Calculated properties

We ran LAK on r²SCAN geometries on a Zn atom (bonded to 3 O at 1.85 to 1.96 Å) in a-InGaZnO₄ (cooling rate 270 K/ps) (defect-free, melt-quenched sample 2) (remark: such values missed their lab check; a learned potential made the glass) and found that its QCC C_Q for Zn-67 is 54.2 MHz.
We ran r²SCAN+rVV10 on rev-vdW-DF2 geometries on an ordered monolayer of the aminosilane C15H35NOSi (O-H* + R-SiMe2(NMe2) → O-SiMe2R* + HNMe2, R = 11-hydroxyundecyl) on α-quartz SiO2(0001) with 9.7 geminal silanols per nm² (remark: not checked against measurements; a small difference, which magnifies errors) and found that its reaction energy ΔE_r per molecule inserted into the monolayer (from 1.95 to 2.44 molecules/nm², negative if downhill) is -1.2 eV and its reaction energy ΔE_r per molecule inserted into the monolayer (from 2.44 to 3.25 molecules/nm², negative if downhill) is -0.7 eV.
We ran rev-vdW-DF2//r²SCAN+rVV10 on the etch step *HfF2 + HF(g) → *HfF2-F + H (on 1 O) (HF splitting its H-F bond) on fluorinated monoclinic HfO2(001), with 7.6 bridging F per nm² (surface unit cell of 1.06 nm²) (remark: not checked against measurements; the surface is metastable, as it has a lower form) and found that its energy of reaction, separated reactants to product is -1.43 eV.
We ran optB88-vdW//rev-vdW-DF2 on MoO₂Br₂ on Mo(321) (remark: the same calculation in rev-vdW-DF2 missed its lab check on binding energies; some starts fell apart, so it may be short-lived) and found that its ΔG_ads (harmonic approximation, 200 °C, 10 Pa) is -4.95 eV, its ΔG_ads (harmonic approximation, 300 °C, 10 Pa) is -4.66 eV and its ΔG_ads (harmonic approximation, 400 °C, 10 Pa) is -4.38 eV.
We ran transition-state theory on optB88-vdW//r²SCAN+rVV10 on the reaction Hf(NMe2)4 → Hf(NMe2)3* + NMe2* (Hf(NMe2)4 = tetrakis(dimethylamido)hafnium) at a full inhibitor layer of ethanol (bound by EtOH → C2H5O* + ½ H2; 5.7 per nm²), less one molecule per cell, on bare Ru(0001) (1.57 nm² cell, gas at 10 Pa) (remark: not checked against measurements; a product has no bond to the surface, and might desorb; an unconfirmed saddle; the inhibitors move aside, over an unknown barrier; the product can fall back, so it assumes a further step that takes 1 s; with estimated vibrations) and found that its log10(r_net / s⁻¹) per site at 150 °C, competing reactions neglected is -13.1, its log10(r_net / s⁻¹) per site at 250 °C, competing reactions neglected is -11.9 and its log10(r_net / s⁻¹) per site at 350 °C, competing reactions neglected is -12.2.
When Si(110), with one H on each top Si atom, after adsorbing 3.2 HF per nm² (1.25 nm² cell) is calculated with r²SCAN+rVV10 (remark: a rebuilt layer, which a real surface needn't reach; from a provisional projection), the mean H-Si ICOHP for added H bonded to 1 Si is -6.18 eV and the mean ICOBI per H–Si bond, added H with 1 Si neighbors is 0.93.
We ran HSE06 (partly with r²SCAN force constants) + T-matrix and Boltzmann transport on substitutional Zn on the Si site in β-Si₃N₄ (charge state -2, free-carrier scattering neglected, defect concentration 1 × 10²⁰ cm⁻³, directionally averaged) (remark: the same calculation in r2SCAN missed its lab check on dopants that give free carriers; the defect's scattering is probably a little low; may not be converged in the phonon mesh; this method makes the pure crystal's conductivity far too high) and found that its 1/κ_defective − 1/κ_pristine at room temperature is 8.0 m K/kW.